DFT results

Task: estimate the r2SCAN meta-GGA result for BaIrTe3 [#14].
Answer: mean atomic volume 34.0 Å³/atom

Task: estimate the r²SCAN+rVV10 result for nickel(III) sulfide [#31].
Answer: mass density 4.76 g/cm³ and E_coh per atom 4.24 eV/atom

Q: What does r2SCAN meta-GGA give for CoRh2 [#194]?
A: The mean atomic volume is 13.0 Å³/atom.

Task: estimate the r2SCAN meta-GGA result for Co3MoN4 [P-43m].
Answer: largest local moment 1.72 μB, saturation magnetization 0.00 T, modulus of the electron spin polarization P(EF) 0.00 % and energy advantage of parallel spin alignment over the best alternative arrangement -118.8 meV per magnetic atom